DFT results

Na$_{4}$CdU$_{3}$N$_{8}$ (R$\bar{3}$m, no. 166), Mg at the Na position ($\mathrm{Mg_{Na}}$), site at 0 0 0, multiplicity 3, Wyckoff letter a / r2SCAN with HSE06 band edges (remark: further charges may be stable) / unpaired electron count at charge +1: 0.00 / unpaired electron count at charge 0: 1
Sr(NO$_{3}$)$_{2}$ (Pa$\bar{3}$, no. 205), Y at the Sr position ($\mathrm{Y_{Sr}}$) / r2SCAN with HSE06 band edges / unpaired electron count at charge +1: 0.00 / unpaired electron count at charge 0: 1
Hf$_{3}$GeO$_{8}$ (P$\bar{4}$3m, no. 215), Hf-site vacancy ($\mathrm{V_{Hf}}$) / r2SCAN with HSE06 band edges / unpaired electron count at charge +2: 0.00 / unpaired electron count at charge +1: 1 / unpaired electron count at charge 0: 0.00 / unpaired electron count at charge -1: 1 / unpaired electron count at charge -2: 0.00 / unpaired electron count at charge -4: 0.00
Sr$_{2}$NF (Fd$\bar{3}$m, no. 227), F self-interstitial ($\mathrm{F_{i}}$) / r2SCAN with HSE06 band edges (remark: further charges may be stable) / unpaired electron count at charge 0: 1 / unpaired electron count at charge -1: 0.00